compound & space group & functional & formation energy from the elements [eV atom⁻¹] & experiment \\
\hline
rhombohedral B$_2$BaO$_6$Pd & #148 & r²SCAN & -2.14 & - \\
α-manganese(IV) fluoride & - & r2SCAN+U & -2.43 & MnF4 (phase not stated): formation enthalpy -1108 kJ/mol (298 K) \\
LaRh2P2 & I4/mmm & r²SCAN & -1.16 & - \\
Ru2Al3 & P-3m1 & r²SCAN & -0.49 & - \\